At the r²SCAN level, the (101) face of tetragonal germanium(IV) sulfide (GeS$_{2}$) in I4$_{1}$/acd shows a surface energy per unit area of 0.4 J/m².